Simulation summary

formula; space group; system; theory; remark; highest-frequency Γ mode without LO–TO splitting [cm^-1]
CdGaAsSe; R3m; -; PBEsol; without LO-TO splitting; 245
AgSeO3; P21/m, No. 11; -; PBEsol; without LO-TO splitting; 760
Pb4SnSeTe4; I4/mmm, No. 139; -; PBEsol; without LO-TO splitting; 136
Li2HgSiSe4; I-42m, No. 121; -; MACE-MPA-0 (machine-learned potential); without LO-TO splitting; 391
CdCu2O3; Cmmm, No. 65; -; PBEsol; without LO-TO splitting; 614
Au6Cu5; Immm, No. 71; -; MACE-MPA-0 (machine-learned potential); without LO-TO splitting; 188
ScNb2O6; P21, No. 4; -; MACE-MPA-0 (machine-learned potential); without LO-TO splitting; 631
V2Pt2Se5Te3; P3m1, No. 156; -; rVV10; without LO-TO splitting; 246
TiZrS2Se2; P-3m1, No. 164; -; rVV10; without LO-TO splitting; 311
CoCu2AuIn2; P-4m2, No. 115; -; MACE-MPA-0 (machine-learned potential); without LO-TO splitting; 175
L12 TiPd3; -; ε_biax = -1.2% in the (111) plane; SevenNet-l3i5 (machine-learned potential); without LO-TO splitting; 227
B2 nickel monoaluminide; -; -; r²SCAN; without LO-TO splitting; 311
Ba4As2S; Fd-3m, No. 227; -; PET-OMAD-S (machine-learned potential); without LO-TO splitting; 167
SrIrRu; Imma, No. 74; -; PBEsol; without LO-TO splitting; 217
Sr3Mg4Y; P4/mmm, No. 123; -; r²SCAN; without LO-TO splitting; 198
LaPd6Sb; P4/mmm, No. 123; -; MACE-MPA-0 (machine-learned potential); without LO-TO splitting; 157